Computed values

With r2SCAN+D3(BJ), we obtain for a NO2Ti6(11-20) slab (P-31m) (5.1 Å thick layer) a work function Φ of 3.5 eV.

With HSE06 hybrid DFT, we obtain for a (110) film of Nb2RuTe4 (about 11 Å thick (on the ordered crystal's own axes), with S for the outermost Te) a work function Φ of 4.7 eV.

With r2SCAN meta-GGA, we obtain for the (100) surface of Y2Cr2CSi2 (C2/m) (4.3 Å film) a work function Φ of 3.9 eV.

With HSE06 hybrid DFT, we obtain for a nanosheet of MnTe2 (P-3m1) (layer count 2) a work function Φ of 5.1 eV.

Calculations on an AlCo2Mo(110) slab (P4/mmm) (9.5 Å thick layer) with MS1 yield a work function Φ of 4.6 eV.

With r2SCAN+SOC, we obtain for the (100) surface of V4WRu (Cmmm) (10.5 Å film) a work function Φ of 4.7 eV.

With DFT (PBEsol), we obtain for a CaTl3(311) slab (Pm-3m) (4.3 Å thick layer) a work function Φ of 3.6 eV.

With HSE03, we obtain for a nanosheet of AgC2F6O6S2 (P-1) (layer count 2) a work function Φ of 7.4 eV.

Calculations on an Al6CoNi(11-20) slab (R3m) (4.1 Å thick layer) with r2SCAN+rVV10 yield a work function Φ of 4.2 eV.

Calculations on a slab model of the (001) surface of Mo2Nb3W (roughly 14 Å in thickness, a {110} face of the cubic parent, outermost molybdenum substituted with tantalum) with r2SCAN meta-GGA yield a work function Φ of 4.7 eV.

With HSE06 hybrid DFT, we obtain for a slab model of the (100) surface of Fe4Ge2Lu (around 10 Å in thickness) (remark: doubtful) a work function Φ of 4.5 eV.

With DFT-LDA, we obtain for a sheet of ZrSnS2Se2 (C2/m) (3 layers) (remark: doubtful) a work function Φ of 6.4 eV.

Calculations on the (110) surface of Mg2CuAl (P4mm) (6.4 Å film) with HSE06 hybrid DFT yield a work function Φ of 3.9 eV.

Calculations on an Al2Cu5Si(100) slab (I4/mmm) (7.5 Å thick layer) with r2SCAN+D4 (remark: doubtful: the cells may differ in a second way, such as a distortion that only some of them made, so their differences needn't come from the stated change) yield a work function Φ of 4.3 eV.

Calculations on a Co2NiSi5V(11-20) slab (P3m1) (3.8 Å thick layer) with BEEF-vdW yield a work function Φ of 4.9 eV.

With HISS, we obtain for an Ag4Ge2Sr(100) slab (Cmmm) (4.4 Å thick layer) a work function Φ of 3.5 eV.

Calculations on a Cu2ZnZr(110) slab (Fm-3m) (10.8 Å thick layer) with WC yield a work function Φ of 3.7 eV.

With optB88-vdW, we obtain for a nanosheet of NbS2Se2W (C2/m) (layer count 2) a work function Φ of 5.8 eV.

Calculations on the (101) surface of MoCr8 (I4/mmm) (8.1 Å film) with r2SCAN meta-GGA yield a work function Φ of 4.1 eV.

Calculations on the (001) surface of ZrIr2Si (Cmcm) (3.4 Å film) with v2-sregTM yield a work function Φ of 4.3 eV.

With DFT (PBEsol), we obtain for a slab model of the (10-10) surface of NTi2Zn (around 13 angstroms thick, outermost titanium swapped out for zirconium) a work function Φ of 3.8 eV.

With rev-vdW-DF2, we obtain for an Al6Cu3Sr2(10-10) slab (P-62m) (6.7 Å thick layer) a work function Φ of 3.4 eV.

With HSE06 hybrid DFT, we obtain for a Ga4LaTi2(100) slab (I4/mmm) (13.7 Å thick layer) a work function Φ of 4.3 eV.

With r2SCAN+SOC, we obtain for a La3Pt2Si4(001) slab (C2/m) (8.3 Å thick layer) a work function Φ of 3.6 eV.